Simulation summary

NbZrCN (space group Pmm2) by GGA-PBEsol => bulk modulus 286 GPa
LaGe (space group Pnma) by PET-OMAD-S (machine-learned potential) => bulk modulus 62 GPa
RbHg2InSe4 (space group I222) by GGA-PBEsol => bulk modulus 18 GPa
Ta2NbN3 (space group P-62c) by PET-OMat-S (machine-learned potential) => bulk modulus 303 GPa
CdHg3SSe3 (space group Pm) by Stillinger-Weber (force field) => bulk modulus 55 GPa
BeZnSnSiP4 (space group I-4) by PET-MAD-S 1.6 (machine-learned potential) => bulk modulus 79 GPa
LuTaS4 (space group C2/c) by GGA-PBEsol => bulk modulus 85 GPa
ZnPt2Si2 (space group C2/m) by PET-OMAD-S (machine-learned potential) => bulk modulus 154 GPa
InScO3 (space group Imma) by GGA-PBEsol => bulk modulus 165 GPa
HfZr5Ga3O3 (space group Cm) by GGA-PBEsol => bulk modulus 152 GPa
Ba2Cd2Au4ZnCu (space group C222) by GGA-PBEsol => bulk modulus 65 GPa
Cd3Sn3S2Se4 (space group P-3m1) by PET-OMAD-S (machine-learned potential) => bulk modulus 60 GPa
MnNb2O6 (space group C2/m) by GGA-PBEsol => bulk modulus 114 GPa
AgCu2Sn4 (space group R-3m) by SevenNet-0 (machine-learned potential) => bulk modulus 64 GPa
ReAlGe (space group P4/nmm) by GGA-PBEsol => bulk modulus 205 GPa
MgSnSiO5 (space group Cc) by MACE-MPA-0 (machine-learned potential) => bulk modulus 117 GPa